Simulation summary

HSE06 hybrid DFT run on Cs2InBiBr6 (Fm-3m, no. 225), +1% biaxial strain in the (001) plane finished: calculated smallest direct gap = 1.469 eV, hole mass (harmonic mean over directions) = 0.123 m_e, energy relative to the unstrained cell = 0.938 meV/atom, mean in-plane stress, positive in tension = 0.344 GPa
HSE06 hybrid DFT run on SrSiVBiO8 (P3, no. 143) finished: calculated smallest direct gap = 2.857 eV
r2SCAN+rVV10 run on C4H9N (P2_1/c, no. 14), +2.25% shear strain between [100] and [010] (remark: doubtful: the cell may not be fully relaxed) finished: calculated smallest direct gap = 4.531 eV
HSE06@PBE run on SrCd2As2 (P-3m1, no. 164) finished: calculated smallest direct gap = 0.790 eV
LAK run on BeZnHg3Te5 (Pm, no. 6) finished: calculated smallest direct gap = 0.381 eV
HSE06 hybrid DFT run on LiNbCoAl (F-43m), -0.8% uniaxial strain along [110] finished: calculated smallest direct gap = 1.579 eV, median energy of the optical transitions = 2.868 eV, energy relative to the unstrained cell = 0.749 meV/atom, uniaxial stress, positive in tension = -2.179 GPa
HSE06+D3(BJ) run on C29H23OP (Cc), at 0.5 GPa finished: calculated smallest direct gap = 4.440 eV
WC run on AlNbF8 (Amm2, no. 38) finished: calculated smallest direct gap = 4.308 eV